Computed values

| Compound | Space group | Theory | Result |
|---|---|---|---|
| Co7Ni2Ir | C2/m | r²SCAN | average Bader volume of Co 10.6 Å³; average Bader volume of Ni 11.0 Å³; average Bader volume of Ir 15.9 Å³ |
| Ba2NiRhIn4 | Amm2 | r²SCAN | interband part of Im ε(ω) at a photon energy of 3 eV 12; interband part of Im ε(ω) at a photon energy of 5 eV 5.9 |
| Ca2NbO3N | Cmc21 | r²SCAN | shear modulus 50.6 GPa; Young's modulus 132 GPa; lateral contraction ratio ν 0.30; ρ_calc 3.95 g/cm^3; bulk modulus B 107 GPa; elastic anisotropy (universal index) 0.81 |
| Y2CrTcSi2C | Cm | r²SCAN | intraband plasma frequency 2.07 eV; √⟨v_F²⟩ 2.27 ×10⁵ m/s; λ × ρ_0 28.5 ×10⁻¹⁶ Ω m²; minimum unscreened plasma frequency 1.25 eV; max. plasma freq. 3.09 eV; electrical resistivity times electron mean free path (ρ·λ) for transport along the best axis 13.5 ×10⁻¹⁶ Ω m² |
| C12H14N4NiO6 | P-1 | r2SCAN+rVV10 | shortest O–H distance 0.98 Å; shortest C–H distance 1.08 Å; shortest C–O distance 1.24 Å; shortest C–N distance 1.33 Å; shortest Ni–N distance 2.02 Å |
| Ti3NbNi12 | P4/mmm | r²SCAN | zz component of the Nb electric-field-gradient tensor in its principal axis system 2.02 ×10²¹ V/m²; η_Q(Nb) 0.00; magnitude of C_Q(Nb) 15.6 MHz; highest Nb NQR frequency 2.61 MHz |
| YScAu2Ge2 | P3m1 | r²SCAN | bandgap calculated with spin–orbit coupling (SOC) 0.00 eV |
| Ca3CuAl3Ge2 | P-62m | r²SCAN | interband part of Im ε(ω) at a photon energy of 3 eV 17; interband part of Im ε(ω) at a photon energy of 5 eV 6.2 |
| AgScP2O7 | C2 | r²SCAN | electron mass 22° off the ab-plane normal 0.99 m₀; m_e* (9° from [10−1]) 1.4 m₀; electron effective mass along b 1.6 m₀ |
| Mg4TeSe2S | P-4m2 | HSE06 | computed bandgap 2.86 eV |
| Zr6InGa3 | Cmcm | r²SCAN | atomic volume 20.8 Å³/atom |
| AlC3NS2Cl5 | P-1 | r2SCAN+rVV10 | shortest C–N distance 1.34 Å; C–C nearest-neighbor distance 1.39 Å; shortest N–S distance 1.56 Å; shortest C–Cl distance 1.69 Å; shortest C–S distance 1.71 Å; shortest Al–Cl distance 2.14 Å |